First-principles data

[r²SCAN] anatase TiO2 (I41/amd), La migration by the interstitial mechanism, path: the lowest for long-range travel within one plane, charge +3 (remark: not checked against measurements): migration barrier = 1.35 eV
[r2SCAN+rVV10//rev-vdW-DF2] reaction Mo(acac)3* → Mo(CH3C(O)CC(CH3)O)(acac)2* + H* on Mo(110) predosed with 11.4 Si per nm², 1.75 nm² cell, acac: acetylacetonate (remark: the same calculation in rev-vdW-DF2 missed its lab check on clean surfaces' barriers; the clean surface was searched harder than the layer; it binds differently on the clean surface): energy of the transition state less that on the clean surface, both relative to the gas = 5.22 eV
[r2SCAN+rVV10] silicon-doped zinc blende ZnO, 4.17% of cation sites, with vacancy compensation on 4.17% of cation sites, zero pressure, one Zn44Si2O48 SQS: volume per cation site = 23.14 Å³
[HSE06 on r2SCAN+rVV10 geometries] layered hexagonal (held flat) Al0.67Sc0.33N with Zn on 2.08% of the cation sites and O on 2.08% of the anion sites, stress-free, one quasi-random Al31Sc16ZnN47O cell (remark: not checked against measurements): energy relative to the wurtzite phase = 72.9 meV per formula unit
[transition-state theory on rev-vdW-DF2 with r2SCAN+rVV10's prefactor] isolated rhodium adatom supported on monolayer hexagonal BN (remark: the same calculation in r2SCAN+rVV10 missed its lab check on barriers; only a scale, as the barrier is under 3 kT): rate per path of hopping in the easiest direction (25 °C) = 1.7e+11 s⁻¹, rate per path of hopping in the easiest direction (100 °C) = 2.6e+11 s⁻¹, rate per path of hopping in the easiest direction (250 °C) = 4e+11 s⁻¹, rate per path of hopping in the easiest direction (400 °C) = 5e+11 s⁻¹
[LAK on r2SCAN geometries] ZnTe:N (F-43m, N_N = 2.8×10²⁰ cm⁻³, 1.56% of Te sites), periodic impurity array (q = 0), undoped r2SCAN+rVV10 latt. params., w/o SOC (remark: not checked against measurements): energy of the conduction valley at L relative to the band edge (undoped host) = 0.255 eV
[r2SCAN+rVV10] Be-Sn co-doped wurtzite AlN with 16.7% Be and 16.7% Sn on the cation sites, σ = 0, Al32Be8Sn8N48 SQS (one configuration), lowest path found for P reversal of 48 f.u., no constraint on the path (remark: not checked against measurements): switching barrier = 75.1 meV per formula unit
[HSE06 on r2SCAN geometries] a-In-Zn-O (cation ratio In:Zn = 1:1), In atom (bonded to 5 O; to 6 O without the defect; 3.23 Å from the defect) at interstitial H (charge +1; as a hydroxyl; nearest metals In at 2.6 Å, In at 2.7 Å, In at 2.8 Å, Zn at 3.0 Å and In at 3.1 Å) (remark: such values missed their lab check, which had only other elements; a learned potential made the glass): quadrupole coupling C_Q of ¹¹⁵In = -389 MHz
[binary-encounter-Bethe (BEB) theory on G0W0 levels//ωB97X-D3(BJ)] gaseous Pb(OH)2, name: dihydroxolead (remark: this method missed its lab check; too low, as an outer core shell is left out): peak total electron-impact ionization cross section = 8.39 Å²
[HSE] beta-Si3N4, substitutional rhenium on the silicon site, charge state +1, S = 1, approximately Cs symmetry: net spin on all the N atoms = 0.54 electrons, net spin on all the Re atoms = 1.34 electrons, net spin on all the Si atoms = 0.11 electrons
[PBEsol ΔSCF on r2SCAN+rVV10 geometries] bare, unpassivated NiSi(010) (space group No. 62, Pnma setting, b shortest), surface Ni atom (bonded to 5 Si, and to I of the adsorbate; 0.1 Å above the adsorbate-free surface's top heavy atom) beside reacted TiI4 (split into I2Ti (on Ni and Si), I (on Si) and I (on Ni)), 0.89 nm⁻² coverage (remark: its lab check passed, but had no case like this; the thin slab distorts; the surface is metastable, as it has a lower form; its calibration, in a metal, may not carry over; other products may be lower): core-level Ni 2p3/2 binding energy (from the Fermi level, calibrated to one measured line) = 852.82 eV
[r2SCAN ΔSCF on r2SCAN+rVV10 geometries] bare, distorted (100) surface of cubic TaN, Si atom (bonded to H and 3 C) of intact adsorbed SiHMe3, 0.65 nm⁻² coverage (remark: not checked against measurements; the thin slab distorts; the surface is metastable, as it has a lower form; the slab is probably too thin, so it may be 0.4 eV off; at best metastable, as a reacted form is lower; the hole is probably overscreened in this small cell): core-level Si 2p3/2 binding-energy shift (relative to Si bonded to H and 3 C in gaseous SiHMe3, after adding the adsorbate-free surface's work function) = -0.84 eV, final-state (screening) part of the Si 2p3/2 shift (relative to Si bonded to H and 3 C in gaseous SiHMe3, after adding the adsorbate-free surface's work function) = -2.25 eV
[B2GP-PLYP-D3(BJ)//ωB97X-D3(BJ)] gas-phase dissociative ionization e⁻ + YCl2(NEt2) → YCl2 + NEt2⁺ (rearranged) + 2 e⁻ (remark: not checked against measurements): thermochemical threshold energy at 0 K = 8.91 eV
[rev-vdW-DF2] Ru(CH2CHCH2)2(cod) adsorbed on Ru(0001) precovered with 10.1 H per nm², 1.59 nm² cell, cod: 1,5-cyclooctadiene (remark: the search may have missed a lower arrangement of the layer): net Bader charge on the adsorbate = 0.11 e, work function change on adsorption = -1.23 eV, highest harmonic wavenumber of the adsorbate = 3119 cm-1
[ωB97M-V//ωB97X-D3(BJ)] the gas-phase silylation HfF4 + SiHCl3 → Hf(SiCl3)F3 + HF: Eckart tunneling factor at the highest transition state (100 °C) = 1, Eckart tunneling factor at the highest transition state (200 °C) = 1, Eckart tunneling factor at the highest transition state (300 °C) = 1, Eckart tunneling factor at the highest transition state (400 °C) = 1
[RPBE ΔSCF on r2SCAN+rVV10 geometries] Al(111) (clean surface), O atom (bonded to C and Si, and to Al of the surface) of intact adsorbed Si(OEt)4, 0.91 nm⁻² coverage (remark: its lab check passed, but had no case like this): core-level O 1s binding energy (from the Fermi level, calibrated to one measured line) = 533.46 eV
[GGA-PBEsol] α-cristobalite SiO2(101) with a single-silanol density of 4.9 nm⁻², band of the bend of CH bonded to two C and Ru (the 8th highest in wavenumber of 8 such; 2 modes per cell) at the reacting site after the step Ru(chd)(CO)3 → Ru(chd)(CO)2* + CO (chd = 1,3-cyclohexadiene), 1.6 nm² surface cell (remark: such values missed their lab check in r2SCAN+rVV10; the product may have lower forms): harmonic wavenumber (intensity-weighted mean) = 821 cm-1
[rev-vdW-DF2] CH3C(C)NC(CH2)NC(CH2)CH2* dissociating to CH3C(C)NCCH2* + CH2C(CH2)N* on Al/Cu-terminated η2 CuAl(001) in the b < c < a axis convention (remark: not checked against measurements): reaction energy (each species adsorbed separately) = -0.60 eV
[r²SCAN] Co_i in amorphous LaAlO3, charge state q = +1, lowest-energy site per supercell, averaged over supercells (remark: this method missed its lab check; a learned potential made the glass): distance from Co to its nearest atom = 1.96 Å
[r²SCAN] B4 ZnO, substitutional tellurium on the oxygen site, most favourable atomic arrangement for each defect charge (remark: not checked against measurements): relaxation volume (charge 0) = 21.1 Å³, slope of the formation energy with tensile biaxial strain in the (001) plane (charge 0) = -193 meV/%, slope of the formation energy with tensile strain under uniaxial stress along [100] (charge 0) = -51 meV/%
[r²SCAN] polar orthorhombic HfO2 (space group 29) with cation-site Sc at 12.5% and compensating O vacancies on 3.12% of the O sublattice, polar-phase (001) in-plane lattice, ε∥ = -2%, this phase in its lowest-energy epitaxial orientation, single quasirandom Hf28Sc4O62 supercell (remark: not checked against measurements): shortest edge of the pseudocubic cell = 4.940 Å, middle edge of the pseudocubic cell = 5.116 Å, longest edge of the pseudocubic cell = 5.248 Å
[r2SCAN with HSE06 band edges] AlGa7As8 (F-43m, #216), substitutional lanthanum on the gallium site, ordered alloy, substitution at a 4a site surrounded by 4 arsenic atoms on average 2.46 Å away, grown to best favour this substitution, with lanthanum and gallium chemical potentials of -2.77 and -0.02 eV referenced to the pure elements (remark: not converged with the cell's size; the defect may not keep this charge in a larger cell; not checked against measurements): formation energy with Fermi level at valence band top (charge +1) = 3.01 eV
[RPBE on r2SCAN geometries] Ti2CN (I41/amd), Zn migration by the vacancy mechanism, an ordered alloy, on Ti's site, paired with a vacancy of Ti (remark: the same calculation in r2SCAN missed its lab check; diffusion in real samples may be far faster): activation energy of diffusion with equilibrium vacancies (against bulk Ti) = 8.86 eV
[HSE06 + one-dimensional multiphonon theory] 4H-SiC (P63mc), P on C's site next to interstitial C, on the quasi-cubic site of C, net spin 0 μB at charge +3 and 1 μB at charge +2, in a metastable form at charge +3 (remark: it has rearranged away from the named sites; the pair isn't bound at some charges; the carrier changes its orbital on the way; one vibration describes it poorly; the repulsion is overstated; such values missed their lab check badly, and real capture can be far faster): direct multiphonon capture cross-section at 300 K (hole capture at charge +2) = 1.4e-20 cm², direct multiphonon capture cross-section at 150 K (hole capture at charge +2) = 1e-22 cm², direct multiphonon capture cross-section at 450 K (hole capture at charge +2) = 1.4e-19 cm², direct multiphonon capture coefficient at 300 K (hole capture at charge +2) = 1.3e-13 cm³/s, activation energy of the capture cross-section near 300 K (hole capture at charge +2) = 0.16 eV
[HSE] Ge DB backed by three O atoms near the Ge(001)/GeO2 interface, 3.7 Å into the amorphous GeO2 from interface 2, total charge 0, reaction: Ge-H + HCl → Ge-Cl + H2 (remark: one path at one site in one model; not checked against measurements): reverse barrier = 2.05 eV
[GGA-PBEsol] Rh (Fm-3m), interstitial C next to a vacancy of Rh (remark: not checked against measurements): formation energy relative to that of C's most stable site = 1.56 eV
[r2SCAN + T-matrix and Boltzmann transport] GaInZnO4 (R3m, #160), substitutional cobalt on the zinc site, ordered configuration, charge state 0, spin S = 3/2, n_def = 1 × 10²⁰ cm⁻³ (remark: this method missed its lab check; leaves out scattering by the defect's spin or reorientation; the real, disordered material conducts heat much less well): mean phonon-defect scattering rate from the force-constant change alone (0.5 THz) = 0.00035 ns⁻¹, mean phonon-defect scattering rate from the force-constant change alone (1 THz) = 0.0062 ns⁻¹, mean phonon-defect scattering rate from the force-constant change alone (1.5 THz) = 0.037 ns⁻¹, mean phonon-defect scattering rate from the force-constant change alone (2 THz) = 0.13 ns⁻¹, mean phonon-defect scattering rate from the force-constant change alone (3 THz) = 5.2 ns⁻¹, mean phonon-defect scattering rate from the force-constant change alone (4 THz) = 2.6 ns⁻¹
[r2SCAN+rVV10] Pd(111) (clean surface), Si atom (in Cl3Si; bonded to 3 Cl, and to 3 Pd of the surface) of reacted SiHCl3 (split into Cl3Si (on Pd) and H (on Pd)), 0.95 nm⁻² coverage (remark: other products may be lower): shortest bond length Si-Cl = 2.10 Å, longest bond length Si-Cl = 2.23 Å, shortest bond length Si-Pd (to the surface) = 2.39 Å, longest bond length Si-Pd (to the surface) = 2.47 Å, height above the adsorbate-free surface's top heavy atom = 1.9 Å
[r²SCAN] hexagonal GaN, substitutional iron on the gallium site neighboring interstitial fluorine, spin state with total moment 4 μB for defect charge 0 and 5 μB for defect charge -1 (remark: the same atoms are lower as another defect): mass-weighted displacement ΔQ between the charge states (0/-1) = 1.24 amu^½ Å, largest displacement of an atom between the charge states (0/-1) = 0.14 Å
[HSE] near-interface Al_Ga with added F in a-SiO2/a-InGaZnO4 (model 2), 2.3 Å into the a-InGaZnO4 from interface 1 (remark: one site in one model; the passivant doesn't stay bonded at the defect; its depth differs with its charge; not checked against measurements): binding energy (positive if bound) relative to a free F atom (Fermi level at mid-gap of amorphous InGaZnO4) = 2.55 eV, binding energy (positive if bound) relative to a free F atom (Fermi level at the CBM of amorphous InGaZnO4) = 3.86 eV
[r2SCAN with semicore states] a-Ga-Zn-O (cation ratio Ga:Zn = 1:5), Zn atom (bonded to 4 O at 1.92 to 2.13 Å), undefected host, quenched structure no. 5 (remark: such values missed their lab check; a learned potential made the glass): quadrupole coupling C_Q of ⁶⁷Zn = 29.7 MHz
[HSE06//r2SCAN+rVV10] single Cr atom adsorbed on monolayer 1T-PtS2 (remark: the same calculation in r2SCAN+rVV10 missed its lab check on barriers): hopping diffusion barrier in the easiest direction = 0.188 eV